Computed values

transition-state theory on rev-vdW-DF2//r²SCAN+rVV10 (no better than guessing on published processes) predicts that the initial uptake of bis(cyclopentadienyl)dihydridomolybdenum with no inhibitor on clean Cu(111) compared with amorphous SiO₂ with an OH density of 4.1 nm⁻² (precursor at 10 Pa) (remark: this method missed its lab check on sticking probabilities; first steps on ideal surfaces, not a film's selectivity; one patch of a glass that a learned potential made; the limits are for a further step that takes 1 s or no time; the slab has a lower form; this approach missed its lab check on selectivity; uptake on Cu(111) may be too high; uptake on SiO2 may be too high) has a lower bound on log10 of the ratio of uptake rates, Cu(111) to SiO₂, at 150 °C of 4.5, a lower bound on log10 of the ratio of uptake rates, Cu(111) to SiO₂, at 250 °C of 4.4, an upper estimate of log10 of the uptake rate on Cu(111) relative to SiO₂ at 150 °C of 7.5 and an upper estimate of log10 of the uptake rate on Cu(111) relative to SiO₂ at 250 °C of 6.8.